| crystal | space group | case | method | remark | result |
|---|---|---|---|---|---|
| Zr-Sc-Zn compound Zr3Sc2Zn | #123 | - | r2SCAN+D3(BJ)-ATM | - | density of states within about 0.2 eV of the Fermi level 1.151 states/eV per atom |
| Zr2FeRh | P4/mmm | - | r2SCAN meta-GGA | - | density of states within about 0.2 eV of the Fermi level 0.583 states/eV per atom; mean Fermi velocity 4.184 10⁵ m/s; spin polarisation near the Fermi level 36.41 %; largest spin moment on one atom 1.786 μB |
| SrRu2S4O2 | C2 | -2% biaxial strain in the (001) plane | MS1 | - | density of states within about 0.2 eV of the Fermi level 0.534 states/eV per atom |
| titanium molybdenum phosphide (TiMoP) | #59 | - | HSE03 | - | density of states within about 0.2 eV of the Fermi level 0.536 states/eV per atom |
| Mg-La-Cu compound MgLaCu2 | #225 | - | r2SCAN-L | - | density of states within about 0.2 eV of the Fermi level 0.867 states/eV per atom; mean Fermi velocity 3.889 10⁵ m/s |
| Ca2FeCo3Si2P2 | #5 | +2.4% biaxial strain in the (001) plane | LAK | - | density of states within about 0.2 eV of the Fermi level 0.371 states/eV per atom |
| Ti-Pt-In compound TiPt2In | #123 | on the lattice of ScPt2In | DFT (PBEsol) | - | density of states within about 0.2 eV of the Fermi level 0.702 states/eV per atom; mean Fermi velocity 3.373 10⁵ m/s; Drude plasma energy (mean over directions) 3.928 eV; Drude plasma energy (in the basal plane) 4.082 eV; Drude plasma energy (along c) 3.600 eV; resistivity times mean free path, ρλ (mean over directions) 13.66 10⁻¹⁶ Ω m² |
| calcium silver platinum germanide (CaAgPtGe2) | #119 | - | HSE06 hybrid DFT | - | density of states within about 0.2 eV of the Fermi level 0.356 states/eV per atom |
| Mo-Ni-Sn compound MoNiSn | #194 | - | PBEsol+SOC | - | density of states within about 0.2 eV of the Fermi level 1.234 states/eV per atom |
| SrAgIn | Imm2 | -2.25% biaxial strain in the (001) plane | r2SCAN+rVV10 | - | density of states within about 0.2 eV of the Fermi level 0.577 states/eV per atom; energy relative to the unstrained cell 6.550 meV/atom; mean in-plane stress, positive in tension -1.625 GPa |
| W-Rh compound W4Rh | #139 | - | DFT-LDA | - | density of states within about 0.2 eV of the Fermi level 1.291 states/eV per atom |
| VMnIrNi | Pmmm | - | DFT (PBEsol) | doubtful | density of states within about 0.2 eV of the Fermi level 0.773 states/eV per atom; mean Fermi velocity 3.338 10⁵ m/s; spin polarisation near the Fermi level 2.20 %; largest spin moment on one atom 1.888 μB |
| LuScTe | P4/nmm | - | HSE12 | - | density of states within about 0.2 eV of the Fermi level 0.616 states/eV per atom |
| Ti-Au-Ga compound Ti3Au2Ga | #123 | on the lattice of Ti3Pt2Ga | DFT-LDA | - | density of states within about 0.2 eV of the Fermi level 0.973 states/eV per atom |
| molybdenum (Mo) | - | +3% uniaxial strain along [001] | HSE12s | - | density of states within about 0.2 eV of the Fermi level 0.459 states/eV per atom; mean Fermi velocity 9.320 10⁵ m/s |
| Au-Sn-In compound AuSn2In | #139 | - | AM05 | - | density of states within about 0.2 eV of the Fermi level 0.396 states/eV per atom |